First-principles data

When trigonal GeSb<sub>4</sub>Te<sub>7</sub> is calculated with r²SCAN+rVV10, the bulk modulus B is 34 GPa.
When orthorhombic RhSr<sub>2</sub>O<sub>3</sub> (space group Immm, no. 71) is calculated with r2SCAN meta-GGA, the maximum atomic magnetic moment μ<sub>max</sub> is 0.44 μ_B, the volume magnetization μ<sub>0M</sub> is 0.00 T and the lowest energy among non-FM spin configurations, referenced to FM is -10 meV per magnetic atom.
When monoclinic Sn<sub>2</sub>SiS<sub>6</sub> (space group C2/c, no. 15) is calculated with r²SCAN+rVV10, the bulk modulus B is 17 GPa.
When tetragonal HfGeO<sub>4</sub> (space group I4<sub>1</sub>/amd, no. 141) (temperature: 300) is calculated with r2SCAN meta-GGA, the κ<sub>L</sub> along the highest-κ direction at room temperature (r2SCAN, BTE) is 14.37 W/m·K, the direction-averaged phonon thermal conductivity of the isotopically pure crystal at room temperature from the Boltzmann transport equation with r2SCAN is 13.07 W/m·K, the four-phonon (4ph) share of scattering among the phonons responsible for heat transport at room temperature from the Peierls–Boltzmann equation in r2SCAN is 4.0 %, the r2SCAN BTE mean free path Λ<sub>50</sub> at 50% thermal conductivity accumulation at room temperature is 49.6 nm, the lattice thermal conductivity κ<sub>a</sub> at room temperature from r2SCAN BTE calculations is 12.27 W/m·K and the lattice thermal conductivity along the b axis at room temperature (BTE, r2SCAN) is 12.27 W/m·K.
We ran r2SCAN meta-GGA on orthorhombic Cd<sub>3</sub>SrO<sub>4</sub> (space group Imm2, no. 44) and found that its volume is 16.4 Å^3/atom.
When monoclinic FeMnY<sub>2</sub>O<sub>6</sub> (space group P2<sub>1</sub>/c, no. 14) is calculated with HSE06 hybrid DFT, the calculated smallest direct gap is 2.23 eV and the calculated fundamental gap including spin–orbit effects is 2.21 eV.
We ran HSE06 hybrid DFT on defect chalcopyrite Ga<sub>2</sub>ZnTe<sub>4</sub> and found that its calculated energy gap is 1.90 eV. Experiment gives Ga2ZnTe4 (I-4) a band gap of 1.35 eV (defect chalcopyrite, 298 K, structure uncertain).
We ran r²SCAN+rVV10 on AgCuTiTe3 (space group C2/m) and found that its κ<sub>L</sub> along the highest-κ direction at room temperature (r2SCAN, BTE) is 2.16 W/m·K.
When WAs14O24 (space group P1) is calculated with a calculation of effective masses (r²SCAN on HSE06's structure, without spin-orbit coupling), the electron density-of-states effective mass is 4.34 m₀, the DOS effective mass m<sub>d</sub>* for holes is 19.39 m₀, the minimum interband spacing to the next-higher band over near-edge electron states is 0.16 eV, the smallest principal value of the conduction-band effective mass tensor is 4.12 m₀, the effective electron mass m<sub>n</sub>* in the direction of largest mass is 15.83 m₀ and the splitting between the spin-up and spin-down conduction band minima is 0.00 eV.
We ran HSE06 hybrid DFT on monoclinic Ga<sub>2</sub>Cu<sub>2</sub>Te<sub>3</sub>Se (space group C2, no. 5) and found that its formation energy from the elements is -0.47 eV atom⁻¹.
When hexagonal Pt<sub>6</sub>TaHf (space group P6<sub>3</sub>/mmc, no. 194) (wavelength: 555, thickness: 200) is calculated with DFT (PBEsol), the CIE 1976 colour parameter b* is -6, the C* is 6, the total solar absorptance of a smooth, flat surface is 44 %, the luminous transmittance in daylight (200 nm film) is 0.00 %, the spectral bandwidth of optical hyperbolicity is 0.00 eV and the difference in %R between polarizations (λ = 555 nm) is 2 points.
We ran DD-RSH-CAM with spin-orbit coupling on orthorhombic SnTiO<sub>4</sub> (space group Cmmm, no. 65) and found that its offset of the lowest direct gap above the band gap calculated with DD-RSH-CAM is 0.00 eV.
We ran r²SCAN+rVV10 on tetragonal Pd<sub>5</sub>Hf<sub>3</sub> (space group P4/mmm, no. 123) and found that its crystal density is 13.09 g cm⁻³, its formation energy ΔE<sub>cp</sub> relative to the most competing phases is -4 meV/atom, its atomisation energy per atom is 6.11 eV atom⁻¹ and its DOS at the Fermi level is 0.43 per eV per atom.
We ran r²SCAN+rVV10 on SnO(SeO4) (space group C2/c) and found that its formation energy from the elements is -1.11 eV atom⁻¹.
When Mg6TeS5 (space group C2/m) is calculated with HSE06 hybrid DFT, the total magnetic moment per atom is 0.00 μB per atom.
When CaPb3Te4 (space group R-3m) (temperature: 600, bands: hse06, carriers: holes, doping: 19) is calculated with strained cells' stresses (r²SCAN+rVV10), the AMSET input longitudinal modulus is 79 GPa.
We ran r²SCAN+rVV10 on Y5SbSe4 (space group Immm) and found that its total magnetic moment per atom is 0.00 μB per atom.
We ran r2SCAN meta-GGA on Np2NiIr3 (space group R-3m) and found that its formation energy from the elements is -0.69 eV atom⁻¹.
When the (1 1 6) tetragonal Ga<sub>2</sub>InPd<sub>7</sub> surface (space group I4/mmm, no. 139) is calculated with r²SCAN+rVV10, the surface formation energy is 1.63 J m⁻².
We ran r²SCANh on La3SbO3 (space group C2/m) and found that its calculated energy gap is 1.44 eV.
We ran r2SCAN meta-GGA on Sc2N (space group Fd-3m) and found that its formation energy from the elements is -1.42 eV atom⁻¹.
When monoclinic TaTi<sub>5</sub>N<sub>6</sub> (space group C2/m, no. 12) is calculated with r2SCAN meta-GGA, the electron mean free path–resistivity product λρ_0 is 6.4 10⁻¹⁶ Ω m², the resistivity–mean free path product along the most favorable axis is 6.1 10⁻¹⁶ Ω m², the ρλ figure of merit along the least favorable axis is 6.6 10⁻¹⁶ Ω m² and the current spin polarisation (positive for majority spin) is 0.00 %.
When orthorhombic Al<sub>2</sub>YN<sub>3</sub> (space group Cmc2<sub>1</sub>, no. 36) is calculated with r2SCAN meta-GGA, the total magnetic moment per atom is 0.00 μB per atom.
We ran r²SCAN+rVV10 on 1T-PtSe<sub>2</sub> (space group P-3m1, no. 164) and found that its formation energy from the elements is -0.44 eV atom⁻¹.
When BiMg2FeO6 (space group R3) (double counting: following, bands: pbesol, kelvin: 600, wavelength: 633) is calculated with PBEsol+DMFT at 600 K with no U on the anions, paramagnetic, at long wavelengths, the static electronic refractive index (DFT+DMFT) is 2.271.
When monoclinic Mg<sub>6</sub>Se<sub>5</sub>S (space group C2/m, no. 12) is calculated with r²SCAN+rVV10, the formation energy from the elements is -1.50 eV atom⁻¹.
When Cs2GeS3 (space group C2/m) is calculated with r²SCAN+rVV10, the crystal density is 3.61 g cm⁻³ and the atomisation energy per atom is 3.64 eV atom⁻¹.
We ran Boltzmann equation in r²SCAN, with Zn's mass set to 4 on cubic ZnTe (space group F-43m, no. 216) (temperature: 300, mass of: Zn, mass: 4.0) and found that its coherence fraction κ<sub>C</sub>/(κ<sub>P</sub> + κ<sub>C</sub>) at room temperature from r2SCAN BTE calculations with one element's mass modified is 1.00 %, its r2SCAN BTE 4ph share of heat-carrying phonon scattering at room temperature with mass substitution on one element is 16.0 %, its Λ<sub>50</sub> at room temperature (phonon BTE, r2SCAN, mass of one element changed) is 276.8 nm, its r2SCAN phonon thermal conductivity in the a direction at room temperature from Boltzmann transport theory with one element's mass artificially altered is 40.20 W/m·K, its r2SCAN lattice thermal conductivity κ<sub>lat</sub> in the b direction at room temperature from the Boltzmann transport equation with one element's mass altered is 40.20 W/m·K and its κ<sub>ph</sub> ∥ c (300 K, phonon BTE, DFT-r2SCAN, modified mass for one element) is 40.20 W/m·K.
When the (10-10) hexagonal Pb<sub>2</sub>Pd<sub>3</sub>Sb surface (space group P6<sub>3</sub>/mmc, no. 194) is calculated with r²SCAN+rVV10, the electron work function is 4.30 eV.
We ran r²SCAN, intrinsic part, bands filled at 300 K on monoclinic Zr<sub>5</sub>HfN<sub>4</sub> (space group C2/m, no. 12) and found that its SHC for spin along the spin-current direction (r2SCAN) is 122 ħ/e S/cm and its spin Hall conductivity σ<sub>SH</sub> from the r2SCAN meta-GGA is -148 ħ/e S/cm.
We ran r2SCAN meta-GGA on BaBi2O5 (space group Cmcm) and found that its bulk modulus B is 99 GPa.
When monoclinic Cr<sub>2</sub>V<sub>2</sub>C<sub>3</sub> (space group C2/m, no. 12) is calculated with r2SCAN meta-GGA, the bulk modulus B is 200 GPa.